At the harmonic transition-state theory on optB88-vdW//rev-vdW-DF2 level, cleavage of one Mo–(CH<sub>3</sub>)<sub>3</sub>CN bond in adsorbed Mo((CH<sub>3</sub>)<sub>3</sub>CN)2(N(CH<sub>3</sub>)<sub>2</sub>)2 to give Mo((CH<sub>3</sub>)<sub>3</sub>CN)(N(CH<sub>3</sub>)<sub>2</sub>)2* + (CH<sub>3</sub>)<sub>3</sub>CN* on the Mo(321) slab precovered by 9.0 NH species per nm² (1.67 nm² surface supercell) (remark: the same calculation in rev-vdW-DF2 missed its lab check on clean surfaces' barriers; the barrier may be far too high, as the path may not begin at the reactant's lowest pose; the layer rearranges into a higher form than its reference, and a lower one may exist; the search may have missed a lower arrangement of the layer; DFT didn't follow the whole path; may be too fast, as any rise to the separated fragments isn't counted) shows a log10 of the reaction probability per collision from the gas (300 °C, if the layer doesn't block it) of -12.4.
According to PBEsol, the band of the Si-N stretch of NH2 bonded to Si (2 modes per cell) at the reacting site after the step N-H* + Mo(NtBu)2(NMe2)2 → N-Mo(NtBu)2(NMe2)* + HNMe2 on (0001) surface of β-Si<sub>3</sub>N<sub>4</sub> bearing 6.0 NH<sub>2</sub> and 6.0 NH per square nanometer (1.5 nm² supercell) (remark: not checked against measurements; the product may have lower forms) has an infrared intensity (per cell, field normal to the surface) of 0.2 km/mol.
According to r2SCAN+rVV10, interstitial Na in stibnite Sb2S3 (space group Pnma) has a Bader charge of the Na atom (defect charge +1) of 0.85 e.
At the LDA on PBEsol geometries level, randomly distributed substitutional Nb on Al sites in intermetallic RuAl (space group Pm-3m) (2.8 defects per 100 lattice sites, i.e. 6% of the Al sublattice) shows a density of states at the Fermi level of 0.77 states/(eV atom).
At the rev-vdW-DF2 level, an ordered monolayer of the carboxylic acid C12H24O2 (R-COOH → RCOO* + ½ H2, R = undecyl) on bare (111)-oriented platinum surface (5 molecules per square nanometre, with 1 in the computational cell) (remark: not checked against measurements) shows a reaction energy per molecule (from the uncoated surface and the gas, negative if favourable) of -1.08 eV, a reaction energy per area (from the uncoated surface and the gas, negative if favourable) of -5.4 eV/nm² and a work function of the uncoated surface of 5.98 eV.
According to HSE06 on r2SCAN geometries, an O atom (bonded to 2 In and 1 Zn; 3.76 Å from the defect) at an O vacancy (charge 0; the missing O was bonded to 2 In and 1 Ga; nearest metals Ga at 1.5 Å, In at 1.6 Å, In at 2.3 Å, In at 3.2 Å and In at 3.5 Å) in amorphous multicomponent oxide with In, Ga and Zn cations in a mole ratio of 10:1:1 (remark: such values missed their lab check; a learned potential made the glass) has a quadrupole coupling C_Q of ¹⁷O of 4.15 MHz.
At the r2SCAN level, an In atom (bonded to 5 O and 1 H; to 6 O without the defect; 1.91 Å from the defect) at an O vacancy with one H 6.8 Å away (charge +1; as H on metal; the missing O was bonded to 2 In, 1 Ga and 1 Zn; the metals nearest to the vacant site are Zn at 1.9 Å, In at 1.9 Å, Ga at 2.3 Å, In at 2.5 Å and In at 3.4 Å) in amorphous In-Ga-Zn oxide (In:Ga:Zn = 3:2:1) (remark: not checked against measurements; a learned potential made the glass; includes a lasting rearrangement of the glass; without the cell's charged background, about 0.2 eV higher per unit of positive charge; with the core hole its sign may differ) shows an initial-state In 1s binding-energy shift (relative to its element's mean in the defect-free film) of 0.11 eV and an initial-state In 1s binding-energy shift (relative to the same atom without the defect) of 0.14 eV.
According to HSE06, the point defect Cr<sub>C</sub> in C (space group Fd-3m) (charge 0, spin 1, about Td symmetry, nucleus: C with 4 C at 1.52 to 1.55 Å, 3.92 Å from the atom with the most spin, mean of 12 alike) has an isotropic ¹³C hyperfine coupling a of -0.70 MHz, an axial ¹³C hyperfine coupling b (A∥ = a + 2b) of 0.23 MHz, a net spin on the atom (in its Voronoi cell) of -0.002 electrons and a net p spin on the atom (in its PAW sphere) of -0.001 electrons.
According to HSE06-D3(BJ)//r2SCAN+rVV10 with a ωB97M-V cluster correction, the etch step (*NH)Si(CH3)3 + HF(g) + H2O(g) → *NH2 + H2O(g) + SiF(CH3)3(g) (HF breaking the last Si-N back bond, with H2O as the proton's relay) on α-cristobalite SiO2(101) with 4.9 single silanols per nm² (1.63 nm² cell) (remark: r2SCAN+rVV10 missed its lab check on barriers) has an activation barrier (from the adsorbed state) of 0.77 eV, a transition-state energy (relative to the separated reactants) of -0.68 eV and a reverse barrier (from the adsorbed products) of 0.95 eV.
According to LAK on r2SCAN geometries, an In atom (bonded to 5 O; to 6 O without the defect; 2.29 Å from the defect) at an O vacancy (charge +2; the missing O was bonded to 1 In and 2 Zn; nearest metals Zn at 2.0 Å, Zn at 2.1 Å, In at 2.3 Å, Zn at 3.2 Å and In at 3.6 Å) in amorphous ternary oxide containing indium and zinc in a mole ratio of 5 to 1 (remark: such values missed their lab check, which had only other elements; a learned potential made the glass) has a quadrupole coupling C_Q of ¹¹⁵In of 331 MHz.
At the transition-state theory with Eckart tunneling on PBE0-D3(BJ)//ωB97X-D3(BJ) level, the gas-phase protolysis Hf(N(CH3)2)3Cp + CH3OH → Hf(N(CH3)2)2(CH3O)Cp + HN(CH3)2 (remark: the same calculation in ωB97M-V missed its lab check on rates; a lower saddle may exist; overstated, as the saddle lies below the reactants) shows a log10 of the rate constant in cm³ molecule⁻¹ s⁻¹ (100 °C, high-pressure limit) of -13.6, a log10 of the rate constant in cm³ molecule⁻¹ s⁻¹ (200 °C, high-pressure limit) of -14.0, a log10 of the rate constant in cm³ molecule⁻¹ s⁻¹ (300 °C, high-pressure limit) of -14.2 and a log10 of the rate constant in cm³ molecule⁻¹ s⁻¹ (400 °C, high-pressure limit) of -14.4.
According to r2SCAN+rVV10, the reaction As-Se + HF → As-F + H-Se of one molecule with one As-Se bond in amorphous As2Se3 (at one 2.43 Å bond picked for a low product, with the attacked As bonded to 3 Se, and the leaving Se to 2 As at an angle of 88° to the bond, in the product) (remark: a learned potential made the glass) has a Bader charge of the attacked As of 1.02 e, a Bader charge of the leaving Se of -0.13 e, a Bader charge of the molecule's F of -0.71 e and a Bader charge of the transferred H of 0.01 e.
According to DD-r2SCAN, Cu on Zn's site in ZnTe (space group F-43m) (in its lowest form at each charge) (remark: not checked against measurements) has a relaxation volume (charge -1, Fermi level at the valence band top) of -8.3 Å³, a relaxation volume (charge -1, Fermi level at the conduction band bottom) of -25.2 Å³, a slope of the formation energy with tensile biaxial strain in the (001) plane (charge -1, Fermi level at the valence band top) of 24 meV/% and a slope of the formation energy with tensile strain under uniaxial stress along [110] (charge -1, Fermi level at the valence band top) of 12 meV/%.
At the harmonic transition-state theory on rev-vdW-DF2 level, the surface reaction TaF<sub>5</sub>* → TaF<sub>4</sub>* + F* on silicon-terminated TaSi<sub>2</sub>(10-12) precovered with 6.5 CH<sub>3</sub>/nm² (1.53 nm² surface supercell) (remark: this method missed its lab check on clean surfaces' barriers; the surface itself rearranges; the layer rearranges into a higher form than its reference, and a lower one may exist; getting through the layer probably has a higher barrier; may be too fast, as any rise to the separated fragments isn't counted) shows a log10 of the forward rate constant in s⁻¹ (200 °C) of 4.2, a log10 of the forward rate constant in s⁻¹ (300 °C) of 5.5, a log10 of the forward rate constant in s⁻¹ (400 °C) of 6.4 and a log10 of the reaction probability per collision from the gas (300 °C, if the layer doesn't block it) of -7.4.
According to rev-vdW-DF2, the reaction Ir(cod)(Cp)* → Ir(Cp)* + cod* on Ir(211) (cod: 1,5-cyclooctadiene) (remark: this method missed its lab check; an adsorbate's ring lies on the surface, and has nearly left its metal; the barrier may be far too high, as the path may not begin at the reactant's lowest pose; only an estimate, as no saddle converged) has an activation barrier from the adsorbed reactant of 4.82 eV.
At the DD-r2SCAN level, the point defect N<sub>i</sub> in wurtzite AlN (M<sub>tot</sub> = 1 μ_B at q = 0, M<sub>tot</sub> = 0 μ_B at q = -1) (remark: from an extrapolated curve; such barriers missed their lab check, and real ones can be far lower) shows a classical capture barrier from the configuration-coordinate curves (hole capture at charge -1) of 1.91 eV.
According to HISS, N on Si's site near the interface of SiO2 on Si(001) (model 2) (0.8 Å into the amorphous SiO2 from interface 1) (remark: one site in one model; shallow levels aren't counted; includes a wider rearrangement of the stack; its rebonding leaves an atom further out short of a bond; its depth differs with its charge) has a stable charge with the Fermi level at the VBM of Si of 1 e and a stable charge with the Fermi level at the CBM of Si of -1 e.
According to r2SCAN+rVV10 on rev-vdW-DF2 geometries, an ordered monolayer of the sulfonic acid C18H38O3S (R-SO3H → RSO3* + H*, R = octadecyl, H* on a surface anion) on bare tetragonal SrTiO3(001), TiO2-ended (4.95 molecules per square nanometre, with 3 in the computational cell) (remark: not checked against measurements) has a reaction energy per molecule (from the uncoated surface and the gas, negative if favourable) of -3.82 eV.
According to RPBE on r2SCAN geometries, dissolved Cr in V2N (space group P-31m) (rich limits set by the pure elements or spontaneous vacancies, ignoring other compounds) (remark: not checked against measurements) has an equilibrium activation energy of diffusion as an interstitial, from its most stable site (V-rich) of 4.65 eV and an equilibrium activation energy of diffusion as an interstitial, from its most stable site (N-rich) of 5.92 eV.
According to r2SCAN+rVV10, the tin oxide SnO (space group P4/nmm) (litharge structure, in tension along [001], other stresses relaxed) has a transverse strain (perpendicular to the load and to [100], at 10% tensile strain) of -0.5 %, a transverse strain (perpendicular to the load and to [100], at 10.6% tensile strain) of -0.6 %, a transverse strain (perpendicular to the load and to [100], at 11.2% tensile strain) of -0.6 %, a transverse strain (perpendicular to the load and to [100], at 11.9% tensile strain) of -0.6 %, a transverse strain (perpendicular to the load and to [100], at 12.5% tensile strain) of -0.6 % and a transverse strain (perpendicular to the load and to [100], at 13.1% tensile strain) of -0.7 %.
According to harmonic transition-state theory on r2SCAN+rVV10//rev-vdW-DF2, the reaction CoH(PF3)4* → CoH(PF3)3* + PF3* on Co/Si-terminated CoSi(100) precovered with 2.6 PF3 per nm² (1.56 nm² cell) (remark: the same calculation in rev-vdW-DF2 missed its lab check on clean surfaces' barriers; the energy of spin polarization is rev-vdW-DF2's; an earlier saddle may be higher; the slab's lower magnetic state isn't used; may be too fast, as any rise to the separated fragments isn't counted) has a log10 of the forward rate constant in s⁻¹ (200 °C) of 12.6, a log10 of the forward rate constant in s⁻¹ (300 °C) of 12.6 and a log10 of the forward rate constant in s⁻¹ (400 °C) of 12.6.
At the ωB97X-D3(BJ) level, the association complex formed by Sc(CH<sub>3</sub>)<sub>2</sub>Br and Al(CH<sub>3</sub>)<sub>3</sub> in the gas phase before they exchange ligands to yield Sc(CH<sub>3</sub>)<sub>3</sub> and Al(CH<sub>3</sub>)<sub>2</sub>Br (singlet state) shows an entropy at 298 K and 1 bar relative to the separated reactants of -213.7 J/(mol K), a Sc-Al distance (additional bond between the two reactants) of 2.79 Å, a Sc-Al Mayer bond order (additional bond between the two reactants) of 0.17, a C-Al distance (additional bond between the two reactants) of 2.11 Å, a C-Al Mayer bond order (additional bond between the two reactants) of 0.58 and a total Hirshfeld charge on the first reactant's atoms of 0.00 e.
According to RPBE//r2SCAN+rVV10, the etch step (*Ge)SiH3 + H2O(g) → *GeH + SiH3(OH)(g) (H2O breaking the last Si-Ge back bond) on (111) surface of germanium with every outermost atom terminated by a single hydrogen atom (1.25 nm² supercell) (remark: not checked against measurements) has an adsorption energy before reaction (negative if bound) of 0.16 eV, a reaction energy (from the separated reactants to the separated products) of -0.44 eV, a reaction energy (from the separated reactants to the adsorbed products, before desorption) of -0.30 eV and a desorption energy of the gaseous product of -0.14 eV.
According to DD-PBE0 on HSE06 geometries, the v<sub>O</sub>–Y<sub>Zr</sub> center in ordered Hf<sub>0.5</sub>Zr<sub>0.5</sub>O<sub>2</sub> (space group Pc) (polar orthorhombic phase, Hf and Zr in alternate (001) planes, charge +2, spin 1/2, on the O site with 1 Hf and 2 Zr at a mean 2.11 Å, about C1 symmetry, nucleus: O with 1 Zr at 2.13 Å, 2 Hf at 2.18 Å and 1 Y at 2.79 Å, 2.62 Å from the atom with the most spin) has an isotropic ¹⁷O hyperfine coupling a of -7.96 MHz, an axial ¹⁷O hyperfine coupling b (A∥ = a + 2b) of -6.06 MHz, a quadrupole coupling eQVzz/h of ¹⁷O of -1.53 MHz and a net spin on the atom (in its Voronoi cell) of 0.034 electrons.